Computed values

* Ti_5/MgO(100) (clean surface), most stable isomer lying flat on the surface: r2SCAN+rVV10 minimum Ti–Ti distance within the cluster 2.42 Å, shortest bond length to surface O 1.97 Å, Bader net charge on the supported cluster (positive = electron-deficient) 0.15 e, net Hirshfeld spin moment of the cluster 3.6 μ_B, energy to detach the cluster from the support with its shape held frozen (positive if bound) 6.10 eV
* CF2O adsorbed on W(110): detailed balance with unit sticking on r2SCAN+rVV10//rev-vdW-DF2 (remark: the same calculation in rev-vdW-DF2 missed its lab check on binding energies; some starts fell apart, so it may be short-lived) log10(kd/s⁻¹) for desorption at 200 °C -0.3, log10(kd/s⁻¹) for desorption at 300 °C 2.7, log10(kd/s⁻¹) for desorption at 400 °C 4.7
* gas-phase dissociation ZnCl2(SMe2) → ZnCl(SMe2) + Cl: B2GP-PLYP-D3(BJ)//ωB97X-D3(BJ) (remark: not checked against measurements) dissociation energy at 0 K 4.55 eV
* cubic Y2O3 in Ia-3, yttrium-site beryllium, substitutional site 8a, coordination number 6 with O ligands, mean bond length at the site 2.28 Å: r2SCAN meta-GGA (remark: this charge state isn't settled) nearest-neighbour Be–O distance, charge state +3 1.65 Å, Be off-site displacement, q = +3 0.92 Å, nearest-neighbour Be–O distance, charge state +2 1.67 Å, Be off-site displacement, q = +2 0.83 Å, nearest-neighbour Be–O distance, charge state 0 1.60 Å, Be off-site displacement, q = 0 1.07 Å
* elementary step Si2H6* → SiH3SiH2* + H* on the Si termination of tetragonal MoSi2(112) at 19.4 nm⁻² Mo precoverage, 1.24 nm² surface supercell: r2SCAN+rVV10//rev-vdW-DF2 (remark: the same calculation in rev-vdW-DF2 missed its lab check on clean surfaces' barriers; the surface itself rearranges; the layer rearranges into a lower form than its reference; only an estimate, as no saddle converged; it binds differently on the clean surface) difference in gas-referenced transition-state energy between the covered and clean surfaces (covered − clean) -3.53 eV
* β-Si3N4(0001) functionalized with NH2 at 6.0/nm² and NH at 6.0/nm², band of the wag of CH2 bonded to C and Si (mixed with the rock of CH3 bonded to C; one mode per cell) at the reacting site after the step N-H* + Si(nPr)Cl3 → N-Si(nPr)Cl2* + HCl, 1.5 nm² supercell: rev-vdW-DF2 (remark: such values missed their lab check in r2SCAN+rVV10; the product may have lower forms) band position (harmonic approximation) 1180 1/cm
* an isolated pair of neutral Si and Ar atoms, lowest electronic state found, relative to the separate atoms: scalar-relativistic Hartree-Fock (remark: not checked against measurements) V(r = 0.45 Å) 870.4 eV, V(r = 0.5 Å) 646.3 eV, V(r = 0.6 Å) 383.2 eV, V(r = 0.7 Å) 247.0 eV, V(r = 0.8 Å) 169.5 eV, V(r = 0.9 Å) 119.4 eV
* bare anatase TiO2(101), ordered monolayer of the alcohol C8H18O (R-OH → RO* + H*, R = octyl, H* on a surface anion): optB88-vdW on rev-vdW-DF2 geometries (remark: not checked against measurements; a small difference, which magnifies errors; at one density or more, protons moved, so the layer isn't quite the equation's product) reaction energy per additional molecule as coverage goes from 2.58 to 3.45 nm⁻² (negative if favourable) -1.6 eV, reaction energy per additional molecule as coverage goes from 3.45 to 5.17 nm⁻² (negative if favourable) -2.1 eV
* amorphous phase of InGaZnO4 (3 K/ps quench), O atom (bonded to 2 In and 1 Ga; 2.44 Å from the defect) at an O vacancy holding two H (charge +2; as one H on metal and a hydroxyl; the missing O was bonded to 3 In and 1 Zn; nearest metals In at 2.1 Å, In at 2.1 Å, In at 2.6 Å, Zn at 2.7 Å and Ga at 3.2 Å): HSE06 on r2SCAN geometries (remark: such values missed their lab check; a learned potential made the glass) electric quadrupole coupling constant C_Q of the O-17 nucleus 5.62 MHz
* single Mg atom on suspended graphene with a hexavacancy (one C6 ring missing) whose 6 rim atoms are each saturated with one F: rev-vdW-DF2 on r2SCAN+rVV10 geometries (remark: the same calculation in r2SCAN+rVV10 missed its lab check; a lower state that displaces an atom of the sheet isn't counted) −ΔE_ads at the most stable site, relative to the free atom 0.83 eV, energy of the lowest-energy site referenced to the adatom on the pristine sheet -0.67 eV
* amorphous In-Ga-Zn oxide (In:Ga:Zn = 2:1:1), O atom (bonded to 2 Ga and 1 Zn; 3.11 Å from the defect) at an O vacancy (charge +2; the missing O was bonded to 2 In and 1 Ga; nearest metals In at 2.2 Å, Ga at 2.9 Å, Zn at 3.2 Å, In at 3.4 Å and Ga at 3.8 Å): r2SCAN meta-GGA (remark: such values missed their lab check; a learned potential made the glass) electric quadrupole coupling constant C_Q of the O-17 nucleus 4.21 MHz, quadrupolar asymmetry parameter ηQ 0.36
* decomposition of surface-bound CF2 to surface-bound CF and fluorine adatom on Co(0001): rev-vdW-DF2 (remark: this method missed its lab check) forward activation barrier from the adsorbed reactant 0.20 eV